[PBE+D3(BJ)] Ga2SSe (#156), two-dimensional (2D) nanosheet, 2 layers: average distance from each atom to its closest neighbor = 2.419 angstrom, vertical distance between the top and bottom atoms = 12.57 angstrom, average spacing between adjacent layers = 7.825 angstrom
[GGA-PBE] Sb2SiZn (#160), (11-20) face, 6.4 Å film: average distance from each atom to its closest neighbor = 2.577 angstrom, distance between the top and bottom atomic planes of the slab = 5.059 angstrom, minimum distance between any two atoms = 2.414 angstrom
[GGA-PBEsol] MoPt2 (Immm), (001) surface, 16.5 Å film: average distance from each atom to its closest neighbor = 2.696 angstrom, distance between the top and bottom atomic planes of the slab = 14.95 angstrom, minimum distance between any two atoms = 2.667 angstrom
[GGA-PBEsol] InLi2Pd (#216), (110) face, 8.9 Å film: average distance from each atom to its closest neighbor = 2.661 angstrom, distance between the top and bottom atomic planes of the slab = 6.959 angstrom, minimum distance between any two atoms = 2.551 angstrom